Calculated properties

| formula | space group | case | theory | remark | result |
|---|---|---|---|---|---|
| h-BN | P63/mmc | Mg on B's site, at the measured lattice, charge +1, spin 1, about C3v symmetry, nucleus: B with 3 N at 1.44 to 1.45 Å, 2.78 Å from the atom with the most spin, mean of 3 alike | HSE | - | nuclear quadrupole coupling constant of ¹¹B 3.72 MHz; quadrupole asymmetry parameter 0.04; N↑ − N↓ in the atom's Voronoi cell 0.001 electrons |
| 4H-silicon carbide | P63mc, No. 186 | defect pair of magnesium replacing silicon and boron replacing silicon, 4H polytype, charge 0, spin 3/2, on the quasi-cubic site of Si and the quasi-cubic site of Si, about C1 symmetry, nucleus: B with 4 C at 1.67 to 1.77 Å, part of the defect, 1.67 Å from the atom with the most spin | PBEsol on HSE06 geometries | the ground state is unsure; the sign means little, as η is near 1 | nuclear quadrupole coupling constant of ¹¹B 0.42 MHz |